Formula, Space group, Case, Functional, Result
Ba2Cu2O3, "C2/m, No. 12", "(1 0 0)-oriented surface, 19.4 Å film", hybrid DFT (HSE06), calculated smallest direct gap 3.475 eV
Ba2InPbP, "P21/m, No. 11", "(0 1 0)-oriented surface, 7.1 Å film", r2SCAN+SOC, work function 3.41 eV